Simulation summary

Au4Pb4Bi3Sb (space group P-43m) by GGA-PBEsol => highest Γ-point phonon frequency of the simulation cell 113.7 1/cm, AuPbSb–AuPbBi mixing energy (F-43m endmembers as reference) -0.027 meV per atom
Hg2SSe2Zn (space group Cm) by r²SCAN => highest Γ-point phonon frequency of the simulation cell 265.9 1/cm
CsGaS2 (space group I4/mcm) by GGA-PBEsol => highest Γ-point phonon frequency of the simulation cell 361.9 1/cm
Ag2LiNbS4 (space group P-42m) by PBE0 => highest Γ-point phonon frequency of the simulation cell 446.4 1/cm
CaFeO2 (space group C2/m) by PET-OMat-S (machine-learned potential) => highest Γ-point phonon frequency of the simulation cell 585.4 1/cm
Ca2STe3Th (space group Amm2) by r²SCAN => highest Γ-point phonon frequency of the simulation cell 229.0 1/cm, Ca2ThTe4–Ca2ThS4 mixing energy (Cmmm endmembers as reference) 5.204 meV per atom
F6FeIn (space group P-1), under uniaxial strain of -1% in the [11-20] direction by r²SCAN => highest Γ-point phonon frequency of the simulation cell 610.3 1/cm, largest local magnetic moment (spin contribution) 4.189 μ_B
FeHfRuSi (space group Imm2) by HSE => highest Γ-point phonon frequency of the simulation cell 331.4 1/cm